Computed values

With HSE06 hybrid DFT, we obtain for Al substituting for Cu in a sheet of Cu2CrSe4 (1 in 8) (remark: doubtful) a valence band maximum below the vacuum level of 5.9 eV.
With HSE06 hybrid DFT, we obtain for the (101) surface of SrMnSb2 (space group P4/nmm) (8.1 Å film) (remark: not the ground state; doubtful: it includes the strain energy of another functional's geometry) a surface energy γ of 0.9 J/m².
Calculations on a neutral Y vacancy in Y2AgAl8 (space group P4/mmm) (33-atom cell) with DFT (PBEsol) yield a DOS near E$_{F}$ (about ±0.4 eV) of 0.332 states/eV per atom.
Calculations on the neutral Vac$_{Mn}$ defect (site 1 of 3) in CoMn$_{3}$V$_{2}$Si$_{2}$ (space group R3m, #160) (32 atoms per supercell) with DFT (PBEsol) yield a DOS near E$_{F}$ (about ±0.4 eV) of 0.565 states/eV per atom.
Calculations on N substituting for H in LiNiH3 (space group Pm-3m) (1 in 24) with PBEsol+DMFT yield a maximum long-time d-shell magnetic moment in the paramagnetic phase of 0.121 Bohr magnetons and a maximum short-time (τ = 0) d-shell moment of 1.067 Bohr magnetons.
Calculations on Cr$_{2}$CO (space group Cmcm, #63) with DFT (PBEsol) (remark: doubtful: the cells may be in different spin or electronic states, so their differences needn't come from the stated change) yield a net magnetization of 0.6 μB per atom.
Calculations on InAg$_{2}$ScO$_{4}$(10$\bar{1}$0) (space group P$\bar{3}$m1, #164) (thickness t = 5.6 Å) with HSE06 hybrid DFT yield a computed minimum direct band gap of 3.065 eV.
Calculations on RhIrBaP$_{2}$(100) (space group I$\bar{4}$m2, #119) (thickness t = 7.8 Å) with HISS (remark: doubtful: the cells may differ in a second way, such as a distortion that only some of them made, so their differences needn't come from the stated change) yield a work function Φ of 3.9 eV.